Computed values

HISS gives interstitial hydrogen near the HfO2/Ge(001) heterointerface (0.1 Å into the Ge from interface 2, the lower (001) face of Ge against HfO2, bonded to 1 O at charge +1, bonded to 1 O at charge -1) (remark: one site in one model; shallow levels aren't counted; includes a wider rearrangement of the stack; its depth differs with its charge) a thermodynamically stable charge state across the entire band gap of Ge of 1 e.
HISS predicts that oxygen vacancy (V_O) in the vicinity of the GeO2/Ge(110) interface (a-GeO2 side, 0.3 Å from interface 1, site with 2 Ge nearest neighbors) (remark: one site in one model; shallow levels aren't counted) has a thermodynamically stable charge state across the entire band gap of Ge of 0.00 e.